[r2SCAN+U+rVV10 shifted to the HSE06 gap] trigonal NiFe₂Br₆Cl₂ in #147: RI (long-wavelength limit) = 2.03, electronic dielectric constant = 4.12, refractive index at 589 nm = 2.19, long-wavelength birefringence = 0.005, Δn(589 nm) = 0.012, Abbe coefficient = 6.2
[r2SCAN] orthorhombic Co₅RhAl₆ in #65: fractional change in magnetic moment per fractional change in volume = 4.93, bulk modulus (K) = 176 GPa
[r2SCAN] hexagonal RbPdH₃ in #194: ε′(633 nm) = -0.13, imaginary relative permittivity (2nk) at 633 nm = 0.30
[r2SCAN] Ag2ZnGaS4 in I-4: formation enthalpy = -0.5 eV per atom
[r2SCAN+rVV10] triclinic C₁₈H₂₂CuN₄O₈S₂ in #2: 2p orbital population per N atom (occupied states) = 4.1, N 2p-band center vs. VBM (occupied states) = -6.24 eV, 1s orbital population per H atom (occupied states) = 0.6, H 1s-band center vs. VBM (occupied states) = -6.70 eV, 3d orbital population per Cu atom (occupied states) = 9.3, Cu 3d-band center vs. VBM (occupied states) = -2.47 eV
[r2SCAN] hexagonal Sc₂Co₃Zn in #194: Drude plasma energy ħΩ_p = 3.16 eV, √⟨v_F²⟩ = 3.27 ×10⁵ m/s, resistivity–mean free path product (ρλ) = 17.3 ×10⁻¹⁶ Ω m², minimum plasma energy ħω_p = 2.86 eV, plasma frequency along the direction where it is highest = 3.71 eV, electrical resistivity times electron mean free path (ρ·λ) for transport along the best axis = 13.2 ×10⁻¹⁶ Ω m²
[r2SCAN] orthorhombic Hf₂AsPS₂ in #44: reflectance (λ = 450 nm) = 42 %, reflectance (λ = 550 nm) = 40 %, reflectance (λ = 633 nm) = 35 %, reflectance (λ = 650 nm) = 34 %
[r2SCAN] PbPt(PO4)2 in C2/m: conduction-band density-of-states effective mass = 2.5 m0, effective density of states in the conduction band at 300 K = 9.8e+19 cm⁻³, E_CB2 − E_CB1 = 0.76 eV, hole effective mass = 3.6 m0, effective hole mass for density of states calculations = 5.2 m0, Nv at 300 K = 2.9e+20 cm⁻³
[r2SCAN] pyrite-type OsS₂ in #205: incompressibility = 208 GPa
[HSE06] cubic LiAu₃TiTe₄ in #215: calculated Eg = 1.5 eV
[r2SCAN] cubic Ba₂ZrVS₆ in #225: reflectance (λ = 450 nm) = 33 %, reflectance (λ = 550 nm) = 31 %, reflectance (λ = 633 nm) = 29 %, reflectance (λ = 650 nm) = 29 %
[r2SCAN] triclinic YbS₂ in #2: formation enthalpy = -1.6 eV per atom
[r2SCAN] rhombohedral LaMg₂Pt₄Al in #166: reflectance (λ = 450 nm) = 53 %, reflectance (λ = 550 nm) = 66 %, reflectance (λ = 633 nm) = 69 %, reflectance (λ = 650 nm) = 70 %
[r2SCAN+U] trigonal Sr₃Fe₂SnO₉ in #164: single-crystal elastic constant C11 = 289 GPa, single-crystal elastic constant C12 = 95.4 GPa, single-crystal elastic constant C13 = 94.7 GPa, single-crystal elastic constant C33 = 291 GPa, single-crystal elastic constant C44 = 93.7 GPa, single-crystal elastic constant C14 = 3.8 GPa
[r2SCAN + SOC] monoclinic CsAlH₅As₃O₁₂ in #9: valence-band spin splitting Δv = 0.00 meV, conduction-band spin splitting = 0.00 meV
[r2SCAN shifted to the HSE06 gap] SrCaZnP2 in Cmc21: a-axis refractive index at 589 nm = 3.28, refractive index nb at 589 nm = 3.35, refractive index n in the crystallographic c direction at λ = 589 nm = 3.24